First-principles data

Q: What does DFT-r2SCAN give for O$_{8}$Sr$_{6}$Ta (Fm$\bar{3}$m)?
A: The average phonon frequency is 244 cm⁻¹, the θ$_{D}$ (from mean phonon frequency) is 468 K, the maximum phonon gap width Δω$_{max}$ is 166 cm⁻¹, the zero-point energy correction is 45.4 meV per atom and the heat capacity per unit mass at constant volume and 298 K is 0.390 J/(g K).

Task: estimate the DFT-r2SCAN result for tolovkite (IrSSb) (P2$_{1}$3).
Answer: centroid of the Ir-projected phonon DOS 149 cm⁻¹, centroid of the Sb-projected phonon DOS 178 cm⁻¹ and centroid of the S-projected phonon DOS 310 cm⁻¹

Q: What does DFT-r2SCAN give for perovskite GaO$_{3}$Y?
A: The centroid of the Y-projected phonon DOS is 187 cm⁻¹, the centroid of the Ga-projected phonon DOS is 239 cm⁻¹ and the centroid of the O-projected phonon DOS is 434 cm⁻¹.

Task: estimate the r²SCAN+U result for BaBi$_{3}$Fe$_{3}$O$_{12}$Ti (R3).
Answer: centroid of the Ba-projected phonon DOS 121 cm⁻¹, centroid of the Bi-projected phonon DOS 95 cm⁻¹, centroid of the Fe-projected phonon DOS 245 cm⁻¹, centroid of the Ti-projected phonon DOS 325 cm⁻¹ and centroid of the O-projected phonon DOS 383 cm⁻¹